3C-carborundum in F-43m, no. 216, point defect Ge_C, neutral, 1e20 defects/cm³
functional: r2SCAN + T-matrix and Boltzmann transport
remark: this method missed its lab check; may not be converged in the phonon mesh
phonon heat conductivity at a temperature of 200 K: 317 W m-1 K-1
phonon heat conductivity at a temperature of 400 K: 175 W m-1 K-1
phonon heat conductivity at a temperature of 600 K: 124 W m-1 K-1

cubic C (carbon) in Fd-3m, no. 227, point defect Na_i, charge +1, no free-carrier scattering, 1e20 defects/cm³
functional: PBEsol (partly with r2SCAN force constants) + T-matrix and Boltzmann transport
remark: the same calculation in r2SCAN missed its lab check on dopants that give free carriers; from a small supercell, whose images affect the defect strongly
phonon heat conductivity at a temperature of 200 K: 1250 W m-1 K-1
phonon heat conductivity at a temperature of 400 K: 435 W m-1 K-1
phonon heat conductivity at a temperature of 600 K: 344 W m-1 K-1